Calculated properties

According to dielectric-dependent range-separated hybrid r²SCAN, Cr_Mo–H_ad complex in free-standing monolayer 2H-MoTe2 (remark: the same atoms are lower as another defect; such values missed their lab check) has a transition level ε(+/0) measured from the VBM of 0.42 eV, a donor ionization energy (+/0) of 1.49 eV, a (+1/0) transition level referenced to vacuum of -4.98 eV, an acceptor ionization energy (0/-) of 1.28 eV, a transition level ε(0/-) measured down from the CBM of 0.63 eV and a (0/-1) transition level referenced to vacuum of -4.12 eV.
According to rev-vdW-DF2, Co–PF3 bond cleavage in adsorbed Co(PF3), giving Co* + PF3*, on Co/Si-terminated CoSi2(110) (remark: this method missed its lab check) has an intrinsic activation energy of the surface step, from the adsorbed reactant of 0.79 eV.
At the LAK on r²SCAN geometries level, a Ga atom (bonded to 5 O; 2.39 Å from the defect) at interstitial H (charge +1; as a hydroxyl; nearest metals Zn at 2.4 Å, Ga at 2.4 Å, Zn at 2.6 Å, In at 2.7 Å and Ga at 2.8 Å) in amorphous In-Ga-Zn oxide (In:Ga:Zn = 1:1:4) (remark: such values missed their lab check; a learned potential made the glass; includes a lasting rearrangement of the glass) shows a NQCC C_Q for Ga-71 of 9.0 MHz.
At the binary-encounter-Bethe (BEB) theory on Hartree-Fock orbitals with an ωB97M-V threshold level, gaseous MnCp2 (name: bis(cyclopentadienyl)manganese) (remark: not checked against measurements; its ionization threshold is unsure; a ground state's spin is unsure) shows a kiz (Maxwellian, Te = 2 eV) of 1.1e-15 m³/s, a kiz (Maxwellian, Te = 3 eV) of 6.8e-15 m³/s, a kiz (Maxwellian, Te = 5 eV) of 3.7e-14 m³/s and a kiz (Maxwellian, Te = 10 eV) of 1.7e-13 m³/s.
According to r²SCAN + T-matrix, antimony on the boron site in cubic BAs (electrically neutral) (remark: not checked against measurements; rough, as its electronic state depends on the k-points; rough, as an atom is too loosely held to be harmonic) has a lowest resonant phonon-scattering frequency, sharp or broad, from the scattering phase shifts of 1.2 THz.
According to HSE06, germanium on the zinc site in zinc-blende ZnS (total spin moment of 0 μB in the +2 charge state and 1 μB in the +1 charge state) (remark: such values missed their lab check) has a 0 K emission peak width (FWHM) for capture of a CBM electron by the +2 charge state of 0.39 eV and an emission bandwidth at 0 K for hole capture by a center of charge +1 of 0.36 eV.
According to PBEsol, randomly placed Ar atoms on Al sites in CuAl2 [I4/mcm] (2.9 per 100 lattice sites, or 4% of the Al sites) (remark: many defects may have changed form on relaxing) has a DOS at EF of 0.33 states/(eV atom).
At the HSE06-D3//r²SCAN+rVV10 level, SiH2Cl2 adsorbed on a bare GaP(110) slab (coverage 0.80 per nm², reacted: split into SiH2Cl (on P) and Cl (on Ga), 1 Si-Cl bond opened) (remark: the same calculation in r2SCAN+rVV10 missed its lab check; other products may be lower) shows a reactive chemisorption energy, gas-phase reference (negative = exothermic) of -1.60 eV.
According to rev-vdW-DF2, the reaction CH3CH(CH3)OH* → CH3CH(CH2)OH* + H* on Ru(0001) precovered with 0.6 cymene per nm² (1.59 nm² cell, cymene: p-cymene) has a C-H bond length in the transition state (breaking bond) of 1.50 Å, an imaginary frequency of the transition state (magnitude, rigid slab) of 963 cm^-1, a transition-state net Bader charge of the adsorbate of -0.15 e and a ZPVE correction to the forward barrier height of -0.15 eV.
At the PBE0-D3(BJ)//ωB97X-D3(BJ) level, the gas-phase ion-pair formation e⁻ + Mo(vtms)(CO)5 → Mo(CO)5⁻ + SiMe3(vinyl)⁺ + e⁻ (vtms: vinyltrimethylsilane) (remark: not checked against measurements) shows a thermochemical threshold Eth(0 K) of 8.14 eV.
At the r2SCAN level, interstitial fluorine (F_i) diffusion in N1 Nb1 [P-6m2] (at the energy maximum along the 3D migration pathway, 4 Nb and 3 N around F, host N pushed off regular sites) (remark: rough, from a coarse k-mesh) shows a relaxation volume of 11.6 Å^3.
At the HSE06 on r²SCAN geometries level, an In atom (bonded to 6 O; 3.09 Å from the defect) at interstitial H (charge -1; as H on metal; nearest metals In at 1.9 Å, In at 1.9 Å, In at 3.1 Å, In at 3.3 Å and Zn at 3.4 Å) in amorphous oxide of In and Zn in the atomic ratio 5:1 (remark: such values missed their lab check, which had only other elements; a learned potential made the glass; usually not the lowest form at this charge) shows an indium-115 quadrupolar coupling C_Q of -137 MHz.